amorphous InGaZnO4 (cooled at 3 K/ps), Ga atom (bonded to 5 O at 1.86 to 1.98 Å), defect-free, quenched sample 3 | LAK on r2SCAN geometries (remark: such values missed their lab check; a learned potential made the glass) | ⁷¹Ga C_Q: 18.0 MHz